Computed values

Ca4Nd4Cu3Al2O16 in I4/mmm by r²SCAN linear response, Monte Carlo => AFM transition temperature T_N from linear-response J_ij 294 K
CoO in C2/m, No. 12 by r²SCAN linear response, Monte Carlo => AFM transition temperature T_N from linear-response J_ij 395 K; vs experiment: CoO (MgO type, Fm-3m): Néel temperature = 292 K
CrMoO3 in P2/c, No. 13 by r²SCAN linear response, Monte Carlo => AFM transition temperature T_N from linear-response J_ij 652 K
CrS3Sm in Pnma, No. 62 by r²SCAN linear response, Monte Carlo => AFM transition temperature T_N from linear-response J_ij 136 K
AgMg2O8P2 in I4cm, No. 108, transition: Néel by r²SCAN linear response, Monte Carlo => AFM transition temperature T_N from linear-response J_ij 119 K
O4OsY in P2_1/c, No. 14 by r²SCAN linear response, Monte Carlo => AFM transition temperature T_N from linear-response J_ij 341 K
CoMn2Pd2 in I4/mmm, No. 139, transition: Néel by r²SCAN linear response, Monte Carlo => AFM transition temperature T_N from linear-response J_ij 455 K
FeLi3N2 in Ia-3, No. 206, transition: Néel by r²SCAN linear response, Monte Carlo => AFM transition temperature T_N from linear-response J_ij 1375 K; vs experiment: FeLi3N2 (Ibam): Néel temperature = 10 K (magnetic susceptibility)
Ca2Cu3Nd2O8 in I4/mmm, No. 139 by r²SCAN linear response, Monte Carlo => AFM transition temperature T_N from linear-response J_ij 287 K
BiOsO4 in C2/c by r²SCAN linear response, Monte Carlo => AFM transition temperature T_N from linear-response J_ij 410 K
LaOsO4 in P21/c by r²SCAN linear response, Monte Carlo => AFM transition temperature T_N from linear-response J_ij 369 K
Li2Fe2Ru2O9 in P-3c1, transition: Néel by r²SCAN linear response, Monte Carlo => AFM transition temperature T_N from linear-response J_ij 846 K
CrO3W in R-3, No. 148 by r²SCAN linear response, Monte Carlo => AFM transition temperature T_N from linear-response J_ij 704 K